formula	case	method	E_vac − E_VBM [eV]
HfNI	sheet	LDA	5.05